Calculated properties

With r²SCAN+D3(BJ), we obtain for an isolated sheet of ZnS$_2$C$_2$O$_6$F$_6$ (space group No. 148) (thickness of 2 layers) an E$_{vac}$ − E$_{VBM}$ of 8.0 eV.